Calculated properties

Si(100)-2×1 with the dangling bond of every dimer atom saturated by one H, etch step (*Si)2(*SiH)Si• + HCl(g) → (*Si)2(*SiH)SiCl + H(g) (the dangling bond taking Cl from HCl), A_cell = 1.18 nm² by transition-state theory on HSE06-D3(BJ)//r2SCAN+rVV10 with a CCSD(T) cluster correction (remark: this method missed its lab check on barriers; semilocal DFT tends to lower or remove radicals' barriers) => log10 of the reaction rate per free site in s⁻¹ from the gas phase at 1 Torr and 25 °C -9.2, log10 of the reaction rate per free site in s⁻¹ from the gas phase at 1 Torr and 250 °C -3.5, log10 of the reaction rate per free site in s⁻¹ from the gas phase at 1 Torr and 600 °C -0.3, log10 of the forward rate constant (s⁻¹) at 25 °C, starting from the adsorbed reactant -2.6, log10 of the forward rate constant (s⁻¹) at 250 °C, starting from the adsorbed reactant 4.1
a-InGaZnO4 (cooling rate 3 K/ps), Zn atom (bonded to 5 O and 1 H; to 4 O without the defect; 2.05 Å from the defect) at an O vacancy holding two H (charge 0; as two H on metals; the missing O was bonded to 2 In and 2 Zn; nearest metals In at 2.0 Å, Zn at 2.0 Å, Zn at 2.2 Å, In at 2.7 Å and Ga at 3.3 Å) by LAK on r2SCAN geometries (remark: such values missed their lab check; a learned potential made the glass) => electric quadrupole interaction constant C_Q(⁶⁷Zn) 27.2 MHz